Computed values

We ran ωB97M-V/SMD//B3LYP-D4 on the second transition state of Si-Ge bond breaking during aqueous etching of SiGe with HF (modeled by the SiH(GeH3)(SiH3)-GeH3 cluster) (3 further explicit waters, etchant at 1 mol/L, associative path; at this point: Si-Ge breaks) and found that its intrinsic atomic orbital charge on the central Si is 0.76 e and its intrinsic atomic orbital charge on the leaving Ge is -0.33 e.
When the reaction 2 RuH2(PF3)4(g) + 3/2 Si2H6(g) → Ru2Si3(s) + 8 PF3(g) + 13/2 H2(g) is calculated with ωB97M-V with measured sublimation enthalpies and rev-vdW-DF2's formation energy of the solid (remark: this method missed its lab check), the reaction enthalpy at 298 K is 0.07 eV.
When HF2⁻-mediated cleavage of the Si-O bond of Si(OH)3-OH in water (no further explicit waters, etchant at 1 mol/L, associative path) is calculated with r2SCAN-D4/SMD//B3LYP-D4 (remark: this method missed its lab check; with so few waters the separated reactants lie too high, so the etchant seems too reactive), the Gibbs energy of the reactant complex relative to the separated reactants (25 °C) is -15.0 kJ/mol, the Gibbs energy of the first transition state relative to the separated reactants (Si-F forms, 25 °C) is 27.4 kJ/mol, the Gibbs energy of the intermediate relative to the separated reactants (adduct, 25 °C) is 7.3 kJ/mol, the Gibbs energy of the second transition state relative to the separated reactants (Si-O breaks and H transfer, 25 °C) is 14.8 kJ/mol and the Gibbs energy of the product complex relative to the separated reactants (25 °C) is -29.8 kJ/mol.
We ran optB88-vdW//rev-vdW-DF2 on Ni(111) with adsorbed CH3CH2CH2CH3 (remark: the same calculation in rev-vdW-DF2 missed its lab check on binding energies) and found that its harmonic free energy of adsorption at 10 Pa (200 °C) is 0.54 eV, its harmonic free energy of adsorption at 10 Pa (300 °C) is 0.76 eV and its harmonic free energy of adsorption at 10 Pa (400 °C) is 0.98 eV.
When the reaction Ru(CH3)Cp(CO)2(g) + 3 HCHO(g) → Ru(s) + 3 C2H2(g) + 5 CO(g) + 4 H2(g) is calculated with RPBE//rev-vdW-DF2 (remark: this method missed its lab check, putting depositions too far uphill), the electronic reaction energy is 8.86 eV, the reaction free energy with each gas at 1 bar (200 °C) is 2.41 eV, the reaction free energy with each gas at 1 bar (300 °C) is 1.29 eV and the reaction free energy with each gas at 1 bar (400 °C) is 0.16 eV.
We ran r2SCAN on HSE06 geometries on a vacancy of C next to a vacancy of Si in 4H-SiC (P63mc) (4H polytype, charge +1, spin 3/2, on the hexagonal site of C and the hexagonal site of Si, about C3v symmetry) (remark: a state with opposed spins is lower; not HSE06's ground state) and found that its net spin on all the C atoms is 2.83 electrons and its net spin on all the Si atoms is 0.17 electrons.
We ran r2SCAN meta-GGA on a Si vacancy near the interface of pseudomorphic Si0.75Ge0.25 on Si(001) (0.7 Å into Si0.75Ge0.25 from interface 1, local environment 1 Ge + 3 Si) (remark: one site in one model; the same calculation in HSE06 missed its lab check) and found that its effective correlation energy U (charge +1) is 0.05 eV, its effective correlation energy U (charge 0) is 0.47 eV and its effective correlation energy U (charge -1) is 0.20 eV.
We ran HSE06 ΔSCF on r2SCAN geometries on an O atom (of a hydroxyl; neighbours Ga at 1.95 Å (which has 4 O), Ga at 1.99 Å (5 O); H at 0.977 Å; 0.98 Å from the defect) at interstitial H (charge +1; as a hydroxyl; nearest metals Ga at 2.5 Å, Ga at 2.5 Å, Zn at 2.6 Å, Zn at 2.9 Å and Ga at 3.1 Å) in a-Ga-Zn-O (cation ratio Ga:Zn = 5:1) (remark: a learned potential made the glass; without the cell's charged background, about 0.2 eV higher per unit of positive charge) and found that its core-level O 1s binding-energy shift (relative to its element's mean in the defect-free film) is 1.76 eV.
We ran r2SCAN+rVV10 on an inhibitor layer of (dimethylamino)trimethylsilane (bound by SiMe3(NMe2) + H* → SiC3H9* + C2H7N) on a-Ta2O5 with an OH site density of 4.7 sites/nm² (1.27 nm² supercell, coverage of 0.8 molecules/nm²) (remark: one patch of a glass that a learned potential made; the slab has a lower form) and found that its fraction of the surface covered by the molecules' van der Waals spheres is 0.23, its diameter of the widest opening is 9.4 Å and its mean height of the molecules' top atoms above the surface is 4.0 Å.
We ran r2SCAN meta-GGA on Pca2₁ ZrO2 with Gd on 6.25% and Nb on 6.25% of the cation sites (no applied stress, one SQS realization with cell contents Zr28Gd2Nb2O64) (remark: not checked against measurements) and found that its mean optical permittivity is 5.08.
We ran ωB97M-V//ωB97X-D3(BJ) on gaseous SiH2BrI (name: bromoiodosilane) and found that its I 5p share of the orbital emptied by vertical ionization is 87 %, its Br 4p share of the orbital emptied by vertical ionization is 10 % and its root-mean-square radius of the orbital emptied by vertical ionization is 1.9 Å.
We ran ωB97M-V//ωB97X-D3(BJ) on the gas-phase dissociation MoCl2(NMe2)⁺ → MoCl(NMe2)⁺ + Cl (remark: not checked against measurements) and found that its dissociation energy at 0 K is 3.51 eV.
We ran HSE06 on r2SCAN geometries on an O atom (bonded to 3 In; to 4 In without the defect; 3.70 Å from the defect) at an O vacancy (charge 0; the missing O was bonded to 1 In and 2 Ga; nearest metals In at 1.7 Å, Ga at 1.8 Å, Ga at 2.5 Å, Ga at 3.3 Å and In at 3.4 Å) in a-In-Ga-O (cation ratio In:Ga = 2:1) (remark: such values missed their lab check; a learned potential made the glass; includes a lasting rearrangement of the glass) and found that its quadrupole coupling C_Q of ¹⁷O is 4.87 MHz.
When the fcc Al(111)/hcp Ru(0001) (4 atomic layers)/fcc Al(111) stack (bottom layer first, strain ≤ 3%, close-packed directions parallel, both leads aligned) is calculated with DFT (PBEsol) (remark: the same calculation in r2SCAN missed its lab check; an idealized interface), the work of adhesion (between the Ru and the upper Al) is 5.00 J/m².
We ran transition-state theory on HSE06-D3(BJ)//r2SCAN+rVV10 on the reaction MoCl5 → MoCl4* + Cl* at a full inhibitor layer of dichlorodimethylsilane (bound by SiMe2Cl2 + H* → SiC2H6Cl* + HCl; 3.6 per nm²) on amorphous Al2O3 with 7.2 OH per nm² (1.11 nm² cell, gas at 10 Pa) (remark: not checked against measurements; a surface atom is drawn up, over an unknown barrier; an inhibitor lifts off the surface, over an unknown barrier; from a constrained structure, not a true saddle; includes a rearrangement of the surface; one patch of a glass that a learned potential made; other bonds change too; the slab has a lower form; the top may be a constrained point on the way into the layer; with estimated vibrations) and found that its log10 of the rate constant of the reaction from the adsorbed state in s⁻¹ (400 °C) is -17.9.
When I⁻ formation from gaseous YI2 by electron-induced ion-pair dissociation, leaving YI⁺ is calculated with ωB97M-V//ωB97X-D3(BJ) (remark: not checked against measurements), the thermochemical threshold energy at 0 K is 6.98 eV.
We ran rev-vdW-DF2 on the surface reaction SiClI2_ads → SiClI_ads + I_ads on C54-type TiSi2(131) terminated by both Si and Ti atoms (axis convention a < b < c) and found that its Si-I distance in the transition state (breaking bond) is 3.19 Å, its magnitude of the transition state's imaginary frequency (rigid slab) is 63 cm-1, its net Bader charge on the adsorbate in the transition state is -0.81 e and its zero-point correction to the forward barrier is -0.01 eV.
When the gas-phase ion-pair formation e⁻ + SiMe2Et → SiMe2⁻ + C2H5⁺ + e⁻ is calculated with r2SCAN-D4//ωB97X-D3(BJ) (remark: not checked against measurements), the thermochemical threshold energy at 0 K is 10.22 eV.
When V_O defect in amorphous In-Ga-Zn oxide, In/Ga/Zn = 1/1/4 (N = 156 atoms, sample 6, EF − E_CBM = 0, with respect to ½O2) is calculated with HISS (remark: a learned potential made the glass; not checked against measurements), the formation energy at the most stable site (charge +2) is 2.90 eV and the formation energy at the most stable site (charge 0) is 3.11 eV.
When an F atom (bonded to B; F-B 1.34 Å) of intact adsorbed BF3 on hydroxylated α-cristobalite SiO2(101) (single silanols, 4.9 OH/nm²) (surface concentration Γ = 0.61 nm⁻²) is calculated with PBEsol ΔSCF on r2SCAN+rVV10 geometries (remark: not checked against measurements), the core-level F 1s binding-energy shift (relative to F bonded to B in gaseous BF3) is -2.62 eV.
When the unimolecular decomposition NiOCl⁻ → O + NiCl⁻ in vacuum is calculated with ωB97M-V//ωB97X-D3(BJ) (remark: not checked against measurements; unsure, as CCSD(T) disagrees; a ground state's spin is unsure), the dissociation energy at 0 K is 5.22 eV.
We ran RPBE//r2SCAN+rVV10 on the reaction N-H* + MoCl5 → N-MoCl4* + HCl (first ligand exchange) on β-Si3N4(0001) with 6.0 NH2 and 6.0 NH per nm² (1.50 nm² cell) (remark: not checked against measurements; includes a rearrangement after desorption; other bonds change too) and found that its desorption energy of the gaseous product is -1.35 eV.
When the complexation of aqueous [SnF2(OH)2(H2O)2] by HF to form [SnF3(OH)(H2O)2] with loss of H2O is calculated with ωB97M-V/SMD//B3LYP-D4 with 12 explicit outer waters plus a DLPNO-CCSD(T) correction found without them (remark: not checked against measurements, and ωB97M-V/SMD's mean absolute error on binding constants is 1.8 log units), the log10 of the equilibrium constant at 25 °C is 3.4.
When the gas-phase dissociation InMe(OAc)⁺ → InMe⁺ + OAc is calculated with ωB97M-V//ωB97X-D3(BJ) (remark: not checked against measurements), the dissociation energy at 0 K is 3.90 eV.